{"compound": "monoclinic NiCu5", "space_group": "No. 12", "system": "(010) surface, 11.3 Å film", "method": "GGA-PBEsol", "mean nearest-neighbour (NN) spacing [angstrom]": 2.464, "extent of the slab's atomic coordinates along the surface normal [angstrom]": 9.913, "shortest interatomic distance [angstrom]": 2.437}
{"compound": "CuNi3", "system": "film with its surfaces parallel to the (111) planes, about 8 Å thick, with Co for the outermost Cu", "method": "r²SCAN", "electron work function [eV]": 4.98}